According to r²SCAN+rVV10, Cl/TiN(100) with 1.4 Cl atoms nm⁻² adsorbed on the originally clean surface (surface unit cell of 0.71 nm²) (remark: from a provisional projection) has an ICOHP_avg,before of retained Ti–N back bonds for surface Ti that ends up bonded to 1 added Cl of -3.52 eV and a back-bond strength as mean ICOHP after modification, intact Ti–N bonds of surface Ti bonded to 1 added Cl of -3.08 eV.
According to r²SCAN+rVV10, rearranged clean β-Si3N4(0001) following N → 3 F substitution at 2.7 sites/nm² (surface unit cell of 1.50 nm²) (remark: a rebuilt layer, which a real surface needn't reach; from a provisional projection; this coverage is unstable against its neighbours, or a lower structure was missed) has an ICOHP_avg,before of retained Si–N back bonds for surface Si that ends up bonded to 1 added F of -7.54 eV and a back-bond strength as mean ICOHP after modification, intact Si–N bonds of surface Si bonded to 1 added F of -8.12 eV.
At the r²SCAN+rVV10 level, AlN(10-10), with one OH on each top Al and one H on each top N, after replacing 6.5 OH per nm² by Cl (surface unit cell of 0.93 nm²) (remark: from a provisional projection; the starting surface has a lower form) shows an ICOHP_avg,before of retained Al–N back bonds for surface Al that ends up bonded to 1 added Cl of -5.43 eV and a back-bond strength as mean ICOHP after modification, intact Al–N bonds of surface Al bonded to 1 added Cl of -5.33 eV.
According to r²SCAN+rVV10, GaN(0001) with 75% of the surface Ga atoms terminated by OH and 25% by H2O, after adsorption of 1.0 HCl/nm² (surface unit cell of 1.05 nm²) (remark: from a provisional projection; the polar slab has an unscreened field; the starting surface has a lower form) has an ICOHP_avg,before of retained Ga–N back bonds for surface Ga that ends up bonded to 1 added Cl of -5.64 eV and a back-bond strength as mean ICOHP after modification, intact Ga–N bonds of surface Ga bonded to 1 added Cl of -5.67 eV.
At the r²SCAN+rVV10 level, the (100) face of cubic TaN carrying 1.3 adsorbed chlorine atoms per nm², with no adsorbates beforehand (surface unit cell of 0.77 nm²) (remark: from a provisional projection; the starting surface has a lower form) shows an ICOHP_avg,before of retained Ta–N back bonds for surface Ta that ends up bonded to 1 added Cl of -4.08 eV and a back-bond strength as mean ICOHP after modification, intact Ta–N bonds of surface Ta bonded to 1 added Cl of -3.69 eV.